Relaxed structures from a DFT study of Ni(tmeda)(C2H5)Cl adsorbed on Al-terminated NiAl(100)

They can include metastable forms and reference structures, such as a clean host or a free molecule. Learned potentials proposed many of the starting structures, and made any amorphous part.

A slab (Al72C8ClH21N2Ni55), relaxed in rev-vdW-DF2 with the first 72 atoms held:
159
Lattice="12.2214 0 0 0 12.2214 0 0 0 30" pbc="T T F"
Al 2.037 0 6
Al 6.111 0 6
Al 10.184 0 6
Al 0 2.037 6
Al 4.074 2.037 6
Al 8.148 2.037 6
Al 2.037 4.074 6
Al 6.111 4.074 6
Al 10.184 4.074 6
Al 0 6.111 6
Al 4.074 6.111 6
Al 8.148 6.111 6
Al 2.037 8.148 6
Al 6.111 8.148 6
Al 10.184 8.148 6
Al 0 10.184 6
Al 4.074 10.184 6
Al 8.148 10.184 6
Ni 0 0 7.44
Ni 4.074 0 7.44
Ni 8.148 0 7.44
Ni 2.037 2.037 7.44
Ni 6.111 2.037 7.44
Ni 10.184 2.037 7.44
Ni 0 4.074 7.44
Ni 4.074 4.074 7.44
Ni 8.148 4.074 7.44
Ni 2.037 6.111 7.44
Ni 6.111 6.111 7.44
Ni 10.184 6.111 7.44
Ni 0 8.148 7.44
Ni 4.074 8.148 7.44
Ni 8.148 8.148 7.44
Ni 2.037 10.184 7.44
Ni 6.111 10.184 7.44
Ni 10.184 10.184 7.44
Al 2.037 0 8.881
Al 6.111 0 8.881
Al 10.184 0 8.881
Al 0 2.037 8.881
Al 4.074 2.037 8.881
Al 8.148 2.037 8.881
Al 2.037 4.074 8.881
Al 6.111 4.074 8.881
Al 10.184 4.074 8.881
Al 0 6.111 8.881
Al 4.074 6.111 8.881
Al 8.148 6.111 8.881
Al 2.037 8.148 8.881
Al 6.111 8.148 8.881
Al 10.184 8.148 8.881
Al 0 10.184 8.881
Al 4.074 10.184 8.881
Al 8.148 10.184 8.881
Ni 0 0 10.321
Ni 4.074 0 10.321
Ni 8.148 0 10.321
Ni 2.037 2.037 10.321
Ni 6.111 2.037 10.321
Ni 10.184 2.037 10.321
Ni 0 4.074 10.321
Ni 4.074 4.074 10.321
Ni 8.148 4.074 10.321
Ni 2.037 6.111 10.321
Ni 6.111 6.111 10.321
Ni 10.184 6.111 10.321
Ni 0 8.148 10.321
Ni 4.074 8.148 10.321
Ni 8.148 8.148 10.321
Ni 2.037 10.184 10.321
Ni 6.111 10.184 10.321
Ni 10.184 10.184 10.321
Al 2.024 0.003 11.748
Al 6.117 0.01 11.785
Al 10.181 0.001 11.763
Al 0.008 2.039 11.759
Al 8.147 2.046 11.779
Al 4.09 2.052 11.771
Al 2.061 4.086 11.788
Al 6.126 4.082 11.817
Al 10.178 4.083 11.791
Al 4.088 6.106 11.816
Al 8.136 6.099 11.802
Al 12.218 6.104 11.787
Al 2.031 8.135 11.761
Al 6.108 8.129 11.806
Al 10.169 8.138 11.768
Al 4.078 10.179 11.758
Al 8.136 10.172 11.779
Al 12.216 10.192 11.75
Ni 2.029 2.015 13.197
Ni 10.233 2.014 13.192
Ni 4.032 8.173 13.219
Ni 12.213 8.171 13.187
Ni 2.001 10.21 13.196
Ni 10.205 10.204 13.187
Ni 4.04 12.213 13.157
Ni 6.127 2.083 13.321
Ni 0.049 4.065 13.252
Ni 4.129 4.067 13.296
Ni 2.033 6.109 13.33
Ni 10.142 6.122 13.312
Ni 8.142 8.116 13.287
Ni 6.101 10.194 13.299
Ni 0.009 12.211 13.26
Ni 8.147 12.191 13.266
Ni 8.13 4.093 13.376
Ni 6.143 6.055 13.401
Al 6.066 0.019 14.622
Al 0.018 2.03 14.633
Al 4.036 1.984 14.591
Al 8.224 2.006 14.56
Al 2.081 4.033 14.646
Al 10.229 4.032 14.602
Al 12.192 6.129 14.626
Al 1.998 8.195 14.593
Al 6.055 8.178 14.64
Al 10.212 8.205 14.597
Al 4.022 10.218 14.597
Al 8.177 10.164 14.614
Al 12.212 10.179 14.64
Al 2.046 12.219 14.631
Al 10.197 12.211 14.633
Al 4.06 6.143 14.681
Al 8.163 6.13 14.738
Al 6.098 4.042 14.859
Ni 5.917 6.381 16.163
C 6.061 3.726 16.872
H 7.232 1.876 16.967
Cl 8.288 6.285 16.976
H 5.076 3.268 17.082
H 3.173 7.68 17.206
H 4.413 8.953 17.189
H 8.171 3.356 17.318
H 6.056 4.675 17.441
H 7.063 8.74 17.445
C 7.19 2.874 17.45
H 9.079 9.774 17.623
C 4.003 8.121 17.776
H 3.651 5.476 18.004
N 5.032 7.088 18.023
H 8.252 11.144 18.433
H 7.064 2.679 18.531
C 6.742 8.9 18.489
H 6.041 9.768 18.484
C 8.769 10.17 18.603
C 4.342 5.965 18.705
H 3.611 8.511 18.736
C 6.043 7.634 18.977
H 5.074 5.229 19.059
H 6.803 6.858 19.149
H 9.674 10.361 19.197
N 7.928 9.197 19.283
H 3.772 6.344 19.573
H 5.523 7.824 19.936
C 7.594 9.65 20.626
H 6.973 10.577 20.617
H 7.045 8.874 21.176
H 8.518 9.863 21.18

A slab (Al72C8ClH21N2Ni55), relaxed in rev-vdW-DF2 with the first 72 atoms held:
159
Lattice="12.2214 0 0 0 12.2214 0 0 0 30" pbc="T T F"
Al 2.037 0 6
Al 6.111 0 6
Al 10.184 0 6
Al 0 2.037 6
Al 4.074 2.037 6
Al 8.148 2.037 6
Al 2.037 4.074 6
Al 6.111 4.074 6
Al 10.184 4.074 6
Al 0 6.111 6
Al 4.074 6.111 6
Al 8.148 6.111 6
Al 2.037 8.148 6
Al 6.111 8.148 6
Al 10.184 8.148 6
Al 0 10.184 6
Al 4.074 10.184 6
Al 8.148 10.184 6
Ni 0 0 7.44
Ni 4.074 0 7.44
Ni 8.148 0 7.44
Ni 2.037 2.037 7.44
Ni 6.111 2.037 7.44
Ni 10.184 2.037 7.44
Ni 0 4.074 7.44
Ni 4.074 4.074 7.44
Ni 8.148 4.074 7.44
Ni 2.037 6.111 7.44
Ni 6.111 6.111 7.44
Ni 10.184 6.111 7.44
Ni 0 8.148 7.44
Ni 4.074 8.148 7.44
Ni 8.148 8.148 7.44
Ni 2.037 10.184 7.44
Ni 6.111 10.184 7.44
Ni 10.184 10.184 7.44
Al 2.037 0 8.881
Al 6.111 0 8.881
Al 10.184 0 8.881
Al 0 2.037 8.881
Al 4.074 2.037 8.881
Al 8.148 2.037 8.881
Al 2.037 4.074 8.881
Al 6.111 4.074 8.881
Al 10.184 4.074 8.881
Al 0 6.111 8.881
Al 4.074 6.111 8.881
Al 8.148 6.111 8.881
Al 2.037 8.148 8.881
Al 6.111 8.148 8.881
Al 10.184 8.148 8.881
Al 0 10.184 8.881
Al 4.074 10.184 8.881
Al 8.148 10.184 8.881
Ni 0 0 10.321
Ni 4.074 0 10.321
Ni 8.148 0 10.321
Ni 2.037 2.037 10.321
Ni 6.111 2.037 10.321
Ni 10.184 2.037 10.321
Ni 0 4.074 10.321
Ni 4.074 4.074 10.321
Ni 8.148 4.074 10.321
Ni 2.037 6.111 10.321
Ni 6.111 6.111 10.321
Ni 10.184 6.111 10.321
Ni 0 8.148 10.321
Ni 4.074 8.148 10.321
Ni 8.148 8.148 10.321
Ni 2.037 10.184 10.321
Ni 6.111 10.184 10.321
Ni 10.184 10.184 10.321
Al 2.042 8.172 11.746
Al 2.027 0.013 11.791
Al 10.181 0.017 11.76
Al 4.076 2.027 11.768
Al 8.161 2.036 11.768
Al 0.02 2.05 11.798
Al 2.042 4.059 11.78
Al 6.127 4.07 11.756
Al 10.219 4.087 11.792
Al 4.086 6.111 11.779
Al 8.133 6.118 11.794
Al 12.199 6.096 11.751
Al 6.098 8.128 11.796
Al 10.169 8.15 11.771
Al 4.062 10.16 11.787
Al 8.132 10.188 11.759
Al 12.22 10.197 11.772
Al 6.11 12.204 11.766
Ni 2.022 6.127 13.127
Ni 6.157 1.969 13.234
Ni 10.208 2.04 13.215
Ni 4.097 4.074 13.224
Ni 8.211 4.082 13.222
Ni 12.219 8.135 13.181
Ni 8.14 8.176 13.243
Ni 6.112 10.16 13.229
Ni 10.141 10.233 13.181
Ni 4.064 12.181 13.206
Ni 8.139 -0.001 13.258
Ni 12.195 0.001 13.254
Ni 2.053 2.084 13.329
Ni 6.043 6.086 13.343
Ni 10.149 6.139 13.325
Ni 4.056 8.1 13.329
Ni 2.016 10.22 13.318
Ni 0.091 4.074 13.377
Al 6.171 3.997 14.51
Al 0 6.142 14.544
Al 1.996 8.149 14.543
Al 10.174 0.012 14.637
Al 4.122 1.988 14.558
Al 8.188 2.038 14.634
Al 8.116 6.126 14.65
Al 10.188 8.222 14.62
Al 4.086 10.177 14.649
Al 8.14 10.191 14.638
Al 12.153 10.17 14.619
Al 6.095 12.186 14.643
Al 2.034 0.023 14.657
Al 12.215 2.017 14.675
Al 2.145 4.146 14.734
Al 10.204 4.061 14.65
Al 6.116 8.148 14.669
Al 4.005 6.092 14.752
H 5.215 4.501 16.211
Cl 1.143 6.918 16.537
H 4.107 3.245 16.769
Ni 2.923 5.402 16.85
C 4.484 4.26 17.032
H 12.195 4.147 17.456
H 1.731 2.539 17.761
H 3.844 8.876 17.779
H 2.088 8.712 18.039
H 6.05 3.328 18.198
C 5.362 4.189 18.28
C 0.264 4.585 18.423
H 5.984 5.088 18.382
H 12.155 5.629 18.444
C 3.071 8.571 18.501
N 1.728 4.481 18.594
C 2.039 3.041 18.691
H 3.113 2.885 18.833
N 3.281 7.166 18.877
H 5.378 7.343 18.871
H 11.966 4.033 19.232
H 4.799 4.057 19.215
H 1.241 7.064 19.323
H 3.138 9.238 19.387
H 1.495 2.577 19.538
C 4.569 7.096 19.573
C 2.188 6.684 19.735
C 2.135 5.164 19.845
H 4.75 6.096 19.974
H 3.122 4.778 20.133
H 4.602 7.821 20.415
H 1.435 4.888 20.663
H 2.277 7.108 20.761

A slab (Al72C8ClH21N2Ni55), relaxed in rev-vdW-DF2 with the first 72 atoms held:
159
Lattice="12.2214 0 0 0 12.2214 0 0 0 30" pbc="T T F"
Al 2.037 0 6
Al 6.111 0 6
Al 10.184 0 6
Al 0 2.037 6
Al 4.074 2.037 6
Al 8.148 2.037 6
Al 2.037 4.074 6
Al 6.111 4.074 6
Al 10.184 4.074 6
Al 0 6.111 6
Al 4.074 6.111 6
Al 8.148 6.111 6
Al 2.037 8.148 6
Al 6.111 8.148 6
Al 10.184 8.148 6
Al 0 10.184 6
Al 4.074 10.184 6
Al 8.148 10.184 6
Ni 0 0 7.44
Ni 4.074 0 7.44
Ni 8.148 0 7.44
Ni 2.037 2.037 7.44
Ni 6.111 2.037 7.44
Ni 10.184 2.037 7.44
Ni 0 4.074 7.44
Ni 4.074 4.074 7.44
Ni 8.148 4.074 7.44
Ni 2.037 6.111 7.44
Ni 6.111 6.111 7.44
Ni 10.184 6.111 7.44
Ni 0 8.148 7.44
Ni 4.074 8.148 7.44
Ni 8.148 8.148 7.44
Ni 2.037 10.184 7.44
Ni 6.111 10.184 7.44
Ni 10.184 10.184 7.44
Al 2.037 0 8.881
Al 6.111 0 8.881
Al 10.184 0 8.881
Al 0 2.037 8.881
Al 4.074 2.037 8.881
Al 8.148 2.037 8.881
Al 2.037 4.074 8.881
Al 6.111 4.074 8.881
Al 10.184 4.074 8.881
Al 0 6.111 8.881
Al 4.074 6.111 8.881
Al 8.148 6.111 8.881
Al 2.037 8.148 8.881
Al 6.111 8.148 8.881
Al 10.184 8.148 8.881
Al 0 10.184 8.881
Al 4.074 10.184 8.881
Al 8.148 10.184 8.881
Ni 0 0 10.321
Ni 4.074 0 10.321
Ni 8.148 0 10.321
Ni 2.037 2.037 10.321
Ni 6.111 2.037 10.321
Ni 10.184 2.037 10.321
Ni 0 4.074 10.321
Ni 4.074 4.074 10.321
Ni 8.148 4.074 10.321
Ni 2.037 6.111 10.321
Ni 6.111 6.111 10.321
Ni 10.184 6.111 10.321
Ni 0 8.148 10.321
Ni 4.074 8.148 10.321
Ni 8.148 8.148 10.321
Ni 2.037 10.184 10.321
Ni 6.111 10.184 10.321
Ni 10.184 10.184 10.321
Al 8.172 2.031 11.747
Al 10.163 0.013 11.791
Al 0.01 2.046 11.789
Al 4.06 2.031 11.78
Al 2.051 4.056 11.797
Al 6.094 4.095 11.753
Al 10.196 4.076 11.772
Al 0.019 6.115 11.76
Al 4.087 6.077 11.794
Al 8.15 6.124 11.77
Al 2.038 8.133 11.769
Al 6.118 8.16 11.795
Al 10.19 8.166 11.759
Al 4.069 10.167 11.758
Al 8.128 10.196 11.795
Al 12.201 10.188 11.766
Al 2.027 12.218 11.772
Al 6.109 12.208 11.778
Ni 6.128 2.05 13.13
Ni 12.188 0.014 13.221
Ni 8.132 4.073 13.182
Ni 2.042 6.087 13.223
Ni 10.235 6.157 13.175
Ni 4.086 8.088 13.229
Ni 8.18 8.152 13.241
Ni 1.967 10.14 13.225
Ni 10.157 10.186 13.237
Ni 4.076 12.194 13.227
Ni 8.1 0.017 13.322
Ni 2.076 2.019 13.306
Ni 10.22 2.062 13.32
Ni 12.22 4.103 13.251
Ni 6.144 6.139 13.326
Ni 0.002 8.159 13.257
Ni 6.08 10.251 13.346
Ni 4.072 3.978 13.383
Al 8.153 2.073 14.548
Al 3.989 10.128 14.52
Al 6.141 4.066 14.554
Al 10.17 4.147 14.617
Al 0.011 6.124 14.636
Al 4.065 6.088 14.647
Al 8.226 6.106 14.62
Al 2.039 8.11 14.632
Al 6.131 8.175 14.645
Al 10.194 8.154 14.636
Al 12.189 10.203 14.64
Al 1.999 12.179 14.578
Al 6.092 0.066 14.745
Al 4.129 1.921 14.734
Al 0.025 2.045 14.656
Al 2.013 4.073 14.671
Al 8.144 10.179 14.663
Al 10.173 12.214 14.651
H 4.616 11.018 16.234
Cl 6.977 2.937 16.547
Ni 5.451 1.188 16.79
C 4.513 11.754 17.081
H 3.434 12.005 17.079
H 4.024 3.954 17.4
H 2.618 2.062 17.865
H 8.878 2.307 18.194
H 9.31 0.582 18.291
H 5.533 4.2 18.312
H 5.978 10.667 18.272
C 4.92 10.965 18.32
C 4.525 3.773 18.362
H 4.316 10.044 18.407
N 4.573 2.32 18.63
C 8.863 1.423 18.842
C 3.175 1.874 18.794
H 3.139 0.802 19.018
N 7.492 1.083 19.224
H 3.96 4.293 19.161
H 4.773 11.536 19.246
H 7.087 3.13 19.291
H 2.682 2.426 19.619
H 7.981 11.295 19.602
H 9.499 1.632 19.731
C 6.815 2.222 19.849
C 5.296 2.08 19.907
C 7.541 12.155 20.125
H 5.033 1.071 20.252
H 6.54 11.868 20.465
H 4.903 2.784 20.671
H 7.183 2.376 20.89
H 8.162 0.152 21.023

A slab (Al72C8ClH21N2Ni55), relaxed in rev-vdW-DF2 with the first 72 atoms held:
159
Lattice="12.2214 0 0 0 12.2214 0 0 0 30" pbc="T T F"
Al 2.037 0 6
Al 6.111 0 6
Al 10.184 0 6
Al 0 2.037 6
Al 4.074 2.037 6
Al 8.148 2.037 6
Al 2.037 4.074 6
Al 6.111 4.074 6
Al 10.184 4.074 6
Al 0 6.111 6
Al 4.074 6.111 6
Al 8.148 6.111 6
Al 2.037 8.148 6
Al 6.111 8.148 6
Al 10.184 8.148 6
Al 0 10.184 6
Al 4.074 10.184 6
Al 8.148 10.184 6
Ni 0 0 7.44
Ni 4.074 0 7.44
Ni 8.148 0 7.44
Ni 2.037 2.037 7.44
Ni 6.111 2.037 7.44
Ni 10.184 2.037 7.44
Ni 0 4.074 7.44
Ni 4.074 4.074 7.44
Ni 8.148 4.074 7.44
Ni 2.037 6.111 7.44
Ni 6.111 6.111 7.44
Ni 10.184 6.111 7.44
Ni 0 8.148 7.44
Ni 4.074 8.148 7.44
Ni 8.148 8.148 7.44
Ni 2.037 10.184 7.44
Ni 6.111 10.184 7.44
Ni 10.184 10.184 7.44
Al 2.037 0 8.881
Al 6.111 0 8.881
Al 10.184 0 8.881
Al 0 2.037 8.881
Al 4.074 2.037 8.881
Al 8.148 2.037 8.881
Al 2.037 4.074 8.881
Al 6.111 4.074 8.881
Al 10.184 4.074 8.881
Al 0 6.111 8.881
Al 4.074 6.111 8.881
Al 8.148 6.111 8.881
Al 2.037 8.148 8.881
Al 6.111 8.148 8.881
Al 10.184 8.148 8.881
Al 0 10.184 8.881
Al 4.074 10.184 8.881
Al 8.148 10.184 8.881
Ni 0 0 10.321
Ni 4.074 0 10.321
Ni 8.148 0 10.321
Ni 2.037 2.037 10.321
Ni 6.111 2.037 10.321
Ni 10.184 2.037 10.321
Ni 0 4.074 10.321
Ni 4.074 4.074 10.321
Ni 8.148 4.074 10.321
Ni 2.037 6.111 10.321
Ni 6.111 6.111 10.321
Ni 10.184 6.111 10.321
Ni 0 8.148 10.321
Ni 4.074 8.148 10.321
Ni 8.148 8.148 10.321
Ni 2.037 10.184 10.321
Ni 6.111 10.184 10.321
Ni 10.184 10.184 10.321
Al 4.069 6.128 11.744
Al 6.096 0.015 11.8
Al 10.174 0.005 11.774
Al 4.073 2.021 11.783
Al 12.199 2.034 11.758
Al 8.113 2.052 11.798
Al 2.022 4.075 11.772
Al 6.13 4.053 11.757
Al 10.194 4.081 11.797
Al 0.009 6.093 11.793
Al 8.158 6.114 11.771
Al 2.047 8.119 11.782
Al 6.116 8.157 11.771
Al 10.198 8.158 11.758
Al 0 10.175 11.767
Al 4.09 10.196 11.785
Al 8.153 10.201 11.762
Al 2.035 12.207 11.765
Ni 4.082 4.078 13.134
Ni 8.132 0.006 13.21
Ni 2.009 2.031 13.189
Ni 10.126 2.054 13.249
Ni 6.107 6.095 13.186
Ni 10.183 6.151 13.228
Ni 12.218 8.131 13.224
Ni 8.192 8.196 13.191
Ni 2.057 10.134 13.182
Ni 12.18 12.177 13.249
Ni 4.066 0.04 13.315
Ni 0.058 4.046 13.343
Ni 8.176 4.106 13.322
Ni 2.051 6.072 13.316
Ni 4.098 8.172 13.3
Ni 6.142 10.177 13.255
Ni 10.199 10.189 13.259
Ni 5.993 2.03 13.416
Al 12.176 1.983 14.54
Al 4.105 6.113 14.54
Al 10.147 0.005 14.643
Al 8.118 2.027 14.646
Al 6.097 4.105 14.557
Al 8.141 6.183 14.625
Al 2.027 8.145 14.649
Al 6.176 8.128 14.616
Al 10.197 8.159 14.64
Al 0.029 10.158 14.638
Al 4.077 10.193 14.648
Al 8.166 10.203 14.64
Al 2.01 12.145 14.553
Al 2.104 4.056 14.705
Al 10.207 4.112 14.656
Al 12.209 6.12 14.659
Al 6.121 12.187 14.673
Al 3.926 2.082 14.782
H 1.358 1.762 16.055
Cl 4.887 4.907 16.549
H 0.573 3.191 16.836
Ni 3.065 3.378 16.866
C 1.348 2.409 16.965
H 5.922 1.601 17.513
H 2.582 6.673 17.615
H 0.519 5.434 17.839
H 6.286 3.303 17.894
H 12.107 1.165 17.97
H 1.541 0.555 18.113
C 0.938 1.474 18.105
C 5.849 2.378 18.287
H 3.95 0.539 18.422
C 2.909 6.214 18.56
H 4.003 6.22 18.586
N 4.434 2.576 18.654
N 2.374 4.843 18.654
C 0.911 4.967 18.755
H 0.444 3.984 18.876
H 1.001 1.938 19.101
C 3.97 1.297 19.216
H 6.44 2.056 19.168
H 4.984 4.479 19.332
H 2.532 6.831 19.401
H 2.965 1.393 19.633
H 0.628 5.602 19.619
C 4.333 3.655 19.66
C 2.911 4.163 19.85
H 4.655 0.956 20.019
H 2.242 3.324 20.09
H 4.726 3.306 20.639
H 2.887 4.848 20.725

A slab (Al72C8ClH21N2Ni55), relaxed in rev-vdW-DF2 with the first 72 atoms held:
159
Lattice="12.2214 0 0 0 12.2214 0 0 0 30" pbc="T T F"
Al 2.037 0 6
Al 6.111 0 6
Al 10.184 0 6
Al 0 2.037 6
Al 4.074 2.037 6
Al 8.148 2.037 6
Al 2.037 4.074 6
Al 6.111 4.074 6
Al 10.184 4.074 6
Al 0 6.111 6
Al 4.074 6.111 6
Al 8.148 6.111 6
Al 2.037 8.148 6
Al 6.111 8.148 6
Al 10.184 8.148 6
Al 0 10.184 6
Al 4.074 10.184 6
Al 8.148 10.184 6
Ni 0 0 7.44
Ni 4.074 0 7.44
Ni 8.148 0 7.44
Ni 2.037 2.037 7.44
Ni 6.111 2.037 7.44
Ni 10.184 2.037 7.44
Ni 0 4.074 7.44
Ni 4.074 4.074 7.44
Ni 8.148 4.074 7.44
Ni 2.037 6.111 7.44
Ni 6.111 6.111 7.44
Ni 10.184 6.111 7.44
Ni 0 8.148 7.44
Ni 4.074 8.148 7.44
Ni 8.148 8.148 7.44
Ni 2.037 10.184 7.44
Ni 6.111 10.184 7.44
Ni 10.184 10.184 7.44
Al 2.037 0 8.881
Al 6.111 0 8.881
Al 10.184 0 8.881
Al 0 2.037 8.881
Al 4.074 2.037 8.881
Al 8.148 2.037 8.881
Al 2.037 4.074 8.881
Al 6.111 4.074 8.881
Al 10.184 4.074 8.881
Al 0 6.111 8.881
Al 4.074 6.111 8.881
Al 8.148 6.111 8.881
Al 2.037 8.148 8.881
Al 6.111 8.148 8.881
Al 10.184 8.148 8.881
Al 0 10.184 8.881
Al 4.074 10.184 8.881
Al 8.148 10.184 8.881
Ni 0 0 10.321
Ni 4.074 0 10.321
Ni 8.148 0 10.321
Ni 2.037 2.037 10.321
Ni 6.111 2.037 10.321
Ni 10.184 2.037 10.321
Ni 0 4.074 10.321
Ni 4.074 4.074 10.321
Ni 8.148 4.074 10.321
Ni 2.037 6.111 10.321
Ni 6.111 6.111 10.321
Ni 10.184 6.111 10.321
Ni 0 8.148 10.321
Ni 4.074 8.148 10.321
Ni 8.148 8.148 10.321
Ni 2.037 10.184 10.321
Ni 6.111 10.184 10.321
Ni 10.184 10.184 10.321
Al 2.019 12.215 11.746
Al 10.171 0.013 11.788
Al 8.132 2.018 11.799
Al 12.211 2.043 11.771
Al 4.093 2.054 11.755
Al 6.096 4.035 11.794
Al 2.033 4.087 11.771
Al 10.169 4.08 11.76
Al 4.067 6.124 11.796
Al 8.146 6.1 11.77
Al 12.215 6.125 11.758
Al 6.113 8.128 11.758
Al 10.197 8.149 11.765
Al 2.058 8.16 11.796
Al 0.025 10.197 11.785
Al 4.07 10.168 11.777
Al 8.158 10.183 11.768
Al 6.127 12.219 11.784
Ni 4.071 0.006 13.138
Ni 2.053 2.035 13.179
Ni 10.188 2.07 13.249
Ni 8.141 4.054 13.204
Ni 12.169 4.124 13.193
Ni 6.1 6.041 13.23
Ni 2.004 6.116 13.235
Ni 0.021 8.147 13.215
Ni 8.207 8.102 13.245
Ni 6.106 10.161 13.197
Ni 10.223 10.201 13.199
Ni 12.193 0.025 13.304
Ni 4.042 4.102 13.317
Ni 10.184 6.123 13.259
Ni 2.079 10.199 13.331
Ni 8.103 12.214 13.327
Ni 6.117 1.922 13.411
Ni 4.096 8.212 13.364
Al 2.033 0.037 14.538
Al 6.175 8.083 14.52
Al 10.172 0.007 14.65
Al 4.04 2.028 14.552
Al 0.016 2.105 14.613
Al 6.122 4.045 14.648
Al 1.964 4.069 14.621
Al 10.165 4.09 14.64
Al 8.145 6.067 14.638
Al 12.214 6.128 14.641
Al 10.221 8.171 14.637
Al 8.197 10.149 14.556
Al 0 10.175 14.646
Al 8.181 2.052 14.674
Al 4.048 6.129 14.652
Al 2.023 8.137 14.669
Al 4.096 10.257 14.733
Al 6.064 12.085 14.788
H 6.153 9.354 16.087
Cl 3.194 0.845 16.541
Ni 4.779 11.326 16.862
C 5.733 9.643 17.083
H 4.948 8.903 17.314
H 5.655 2.404 17.493
H 7.563 0.954 17.68
H 1.753 9.973 17.709
H 7.803 10.026 17.676
C 6.915 9.482 18.038
H 1.612 11.721 18.026
H 7.202 8.417 18.105
C 5.308 2.013 18.462
H 4.223 2.146 18.519
C 1.933 10.764 18.452
N 5.692 0.595 18.586
C 7.164 0.567 18.63
H 3.451 8.692 18.761
N 3.367 10.799 18.792
H 7.527 11.769 18.771
H 6.704 9.82 19.063
H 3.096 0.58 19.337
H 5.779 2.609 19.269
C 3.685 9.52 19.444
H 1.318 10.555 19.35
H 7.548 1.204 19.454
H 4.745 9.459 19.711
C 3.644 11.924 19.709
C 5.128 0.028 19.826
H 5.694 11.34 20.073
H 3.077 9.394 20.363
H 5.274 0.733 20.674
H 3.242 11.7 20.72

A slab (Al72C8ClH21N2Ni55), relaxed in rev-vdW-DF2 with the first 72 atoms held:
159
Lattice="12.2214 0 0 0 12.2214 0 0 0 30" pbc="T T F"
Al 2.037 0 6
Al 6.111 0 6
Al 10.184 0 6
Al 0 2.037 6
Al 4.074 2.037 6
Al 8.148 2.037 6
Al 2.037 4.074 6
Al 6.111 4.074 6
Al 10.184 4.074 6
Al 0 6.111 6
Al 4.074 6.111 6
Al 8.148 6.111 6
Al 2.037 8.148 6
Al 6.111 8.148 6
Al 10.184 8.148 6
Al 0 10.184 6
Al 4.074 10.184 6
Al 8.148 10.184 6
Ni 0 0 7.44
Ni 4.074 0 7.44
Ni 8.148 0 7.44
Ni 2.037 2.037 7.44
Ni 6.111 2.037 7.44
Ni 10.184 2.037 7.44
Ni 0 4.074 7.44
Ni 4.074 4.074 7.44
Ni 8.148 4.074 7.44
Ni 2.037 6.111 7.44
Ni 6.111 6.111 7.44
Ni 10.184 6.111 7.44
Ni 0 8.148 7.44
Ni 4.074 8.148 7.44
Ni 8.148 8.148 7.44
Ni 2.037 10.184 7.44
Ni 6.111 10.184 7.44
Ni 10.184 10.184 7.44
Al 2.037 0 8.881
Al 6.111 0 8.881
Al 10.184 0 8.881
Al 0 2.037 8.881
Al 4.074 2.037 8.881
Al 8.148 2.037 8.881
Al 2.037 4.074 8.881
Al 6.111 4.074 8.881
Al 10.184 4.074 8.881
Al 0 6.111 8.881
Al 4.074 6.111 8.881
Al 8.148 6.111 8.881
Al 2.037 8.148 8.881
Al 6.111 8.148 8.881
Al 10.184 8.148 8.881
Al 0 10.184 8.881
Al 4.074 10.184 8.881
Al 8.148 10.184 8.881
Ni 0 0 10.321
Ni 4.074 0 10.321
Ni 8.148 0 10.321
Ni 2.037 2.037 10.321
Ni 6.111 2.037 10.321
Ni 10.184 2.037 10.321
Ni 0 4.074 10.321
Ni 4.074 4.074 10.321
Ni 8.148 4.074 10.321
Ni 2.037 6.111 10.321
Ni 6.111 6.111 10.321
Ni 10.184 6.111 10.321
Ni 0 8.148 10.321
Ni 4.074 8.148 10.321
Ni 8.148 8.148 10.321
Ni 2.037 10.184 10.321
Ni 6.111 10.184 10.321
Ni 10.184 10.184 10.321
Al 2.027 0.005 11.749
Al 6.114 0.008 11.788
Al 10.183 0.002 11.761
Al 0.005 2.038 11.758
Al 4.089 2.044 11.771
Al 8.145 2.045 11.783
Al 2.059 4.088 11.788
Al 6.126 4.077 11.81
Al 10.179 4.08 11.789
Al 0.003 6.106 11.789
Al 4.083 6.106 11.809
Al 8.141 6.1 11.793
Al 2.031 8.134 11.762
Al 6.106 8.134 11.806
Al 10.172 8.141 11.764
Al 4.082 10.179 11.764
Al 8.133 10.175 11.781
Al 12.215 10.193 11.751
Ni 2.022 2.018 13.194
Ni 10.226 2.015 13.194
Ni 0.045 4.065 13.247
Ni 4.037 8.165 13.216
Ni 12.214 8.173 13.196
Ni 2.008 10.211 13.18
Ni 10.202 10.208 13.191
Ni 4.044 12.2 13.184
Ni 6.122 2.085 13.329
Ni 4.126 4.064 13.278
Ni 10.152 6.12 13.296
Ni 8.139 8.126 13.27
Ni 6.101 10.188 13.318
Ni 0.005 12.216 13.268
Ni 8.149 12.191 13.25
Ni 8.134 4.089 13.368
Ni 2.038 6.116 13.354
Ni 6.144 6.064 13.359
Al 6.08 0.023 14.623
Al 0.015 2.036 14.632
Al 4.029 1.99 14.584
Al 8.218 2.005 14.578
Al 2.082 4.033 14.644
Al 10.226 4.034 14.607
Al 12.19 6.126 14.63
Al 2.005 8.208 14.594
Al 10.204 8.204 14.584
Al 4.019 10.197 14.625
Al 8.177 10.164 14.635
Al 12.219 10.182 14.631
Al 2.043 12.216 14.627
Al 10.187 12.213 14.631
Al 4.08 6.133 14.668
Al 8.164 6.134 14.7
Al 6.058 8.161 14.658
Al 6.1 4.056 14.835
Ni 5.957 6.312 16.155
C 5.93 3.831 16.854
Cl 8.328 6.38 16.93
H 4.952 3.325 16.967
H 3.624 8.156 17.001
H 7.135 2.025 17.107
H 5.781 4.77 17.43
H 8.014 3.531 17.462
H 5.693 9.107 17.525
C 7.034 3.035 17.551
H 3.149 6.556 17.649
C 3.721 7.472 17.856
N 5.147 7.14 18.07
H 6.942 8.225 18.438
C 5.865 8.405 18.353
H 6.822 2.892 18.625
H 3.298 7.966 18.753
H 4.639 5.331 19.033
H 7.205 5.599 18.97
C 5.177 6.261 19.279
H 5.488 8.859 19.29
C 6.564 5.907 19.805
H 4.595 6.778 20.067
H 8.406 4.089 20.157
H 7.04 6.803 20.269
N 6.519 4.796 20.752
C 7.873 4.368 21.076
H 8.46 5.164 21.589
H 7.836 3.491 21.738
H 4.73 5.333 21.742
C 5.783 5.12 21.967
H 6.212 6 22.5
H 5.812 4.259 22.649
